First-principles data

r2SCAN+rVV10 run on low-cristobalite SiO2(101) (single-silanol coverage: 4.9 nm⁻²), loss peak (mostly the O-H stretch of weakly hydrogen-bonded OH bonded to Si) in the infrared difference spectrum (after less before, reacting groups only, field normal to the surface, 20 cm-1 line width) of the step O-SiMe3* + SiH2Cl2 → O-SiH2Cl* + SiMe3Cl (earlier: SiMe3(NMe2) binds at O-H and loses NMe2 as HNMe2), 1.6 nm² cell (remark: such values missed their lab check in r2SCAN+rVV10; the product may have lower forms) finished: harmonic wavenumber = 3695 1/cm